Calculations on InNbPt₂ (P4/mmm, No. 123) with r²SCAN yield a formation energy of -0.58 eV per atom. With r2SCAN-L, we obtain for WCuNi₆ (P4/mmm, No. 123) (remark: doubtful: it includes the strain energy of another functional's geometry) a formation energy of -0.05 eV per atom. With PBEsol, we obtain for Y₃PdZn₂Al₃ (P-62m, No. 189) a formation energy of -0.64 eV per atom. With LDA (VWN), we obtain for CrHfPt₆ (P4/mmm, No. 123) a computed band gap of 0.00 eV. Calculations on WV₃O₈ (Cmmm, No. 65) (+2% biaxial strain in the (001) plane) with r²SCAN yield a longest distance from W to its first shell of neighbours of 1.960 Å and a strain normal to the (001) plane of -1.373 %. Calculations on Sc₂MnNi (P4/mmm, No. 123) with HSE06 (remark: doubtful) yield a formation energy of -0.27 eV per atom. Calculations on Lu₃Fe₂Co₆Ni (R-3m, No. 166) with r²SCAN yield a density of 10.20 g/cm³, a mean distance to the nearest neighbour of 2.527 Å, a lattice constant a of 4.990 Å, a lattice constant c of 23.75 Å and a mean distance from the Lu site to its first shell of neighbours of 3.028 Å. Calculations on Fe6NiPtN2 (P4/mmm) (P4/mmm order with 67% unlike pairs) with r²SCAN yield a density of states within about 0.4 eV of the Fermi level of 0.725 states/eV per atom, a spin polarisation near the Fermi level of -77.08 %, a largest spin moment on one atom of 2.812 μB and an energy relative to the Fm-3m order of -1.808 meV/atom. Calculations on La2CoNiC (P4/mmm) with HSE06 yield a formation energy of -0.06 eV per atom. With WC, we obtain for δ-AuSn a density of states within about 0.2 eV of the Fermi level of 0.326 states/eV per atom and a mean Fermi velocity of 11.44 10⁵ m/s. Calculations on Li₂Ba₂AsBi (Pmma, No. 51) with vdW-DF-C09 yield a computed band gap of 0.59 eV. Calculations on BaCdBiF (P4/nmm) with SevenNet-l3i5 (machine-learned potential) yield a shear modulus (Hill average) of 10.69 GPa, a Young's modulus (Hill average) of 29.92 GPa, an elastic constant C11 of 80.83 GPa, an elastic constant C12 of 37.67 GPa, an elastic constant C13 of 40.00 GPa and an elastic constant C33 of 57.74 GPa. With MS1, we obtain for Ti₄MoIr₃ (I4/mmm, No. 139) a density of states within about 0.2 eV of the Fermi level of 0.502 states/eV per atom. With PET-OMat-S (machine-learned potential), we obtain for CoNiCu₉Al (P3m1, No. 156) a lowest optical phonon at the zone centre (negative if imaginary) of 65.74 cm⁻¹. Calculations on K₂AgCl (Cmcm, No. 63) (+4.5% shear strain between [001] and [100]) with GAM yield an energy relative to the unstrained cell of 2.123 meV/atom and a shear stress of 0.410 GPa. Calculations on A7 elemental phosphorus (R-3m, No. 166) (-1% biaxial strain in the (0001) plane) with MS-B86bl yield a computed band gap of 0.00 eV. Experiment gives unstrained P (black phosphorus, orthorhombic, Cmce) a band gap of 0.34 eV (direct, bulk, approximate). Calculations on Pd₂Zn₃ (P-3m1, No. 164) (+3% biaxial strain in the (0001) plane) with HSE06 yield a density of states within about 0.2 eV of the Fermi level of 0.267 states/eV per atom. With r2SCAN+SOC, we obtain for Sc₆Bi₂SbTe₃ (C2/m, No. 12) (-1.5% biaxial strain in the (001) plane) a volume of 25.7 Å³ per atom. With GW (G0W0 from PBE), we obtain for SbSeI (P63mc) a computed smallest direct gap of 1.669 eV. Calculations on KNaSr2Cl6 (R3) (-2.4% biaxial strain in the (10-10) plane) with r²SCAN yield an energy relative to the unstrained cell of 3.498 meV/atom and a mean in-plane stress, positive in tension of -0.656 GPa. Calculations on CaInVF₆ (P312, No. 149) (+2% uniaxial strain along [0001], other dimensions held) with PBEsol yield a net magnetic moment of 0.22 μB per atom. With SG4, we obtain for Ni₅Al₃ (Cmmm, No. 65) a volume of 11.3 Å³ per atom. With SevenNet-l3i5 (machine-learned potential), we obtain for PuRh3 (Pm-3m) a formation energy of -0.19 eV per atom. Experiment gives it a formation enthalpy of -198 kJ/mol (298 K, Knudsen effusion mass spectrometry). Calculations on InGaAl₃P₅ (R3m, No. 160) with PBEsol yield a mean electron effective mass of 0.35 electron masses.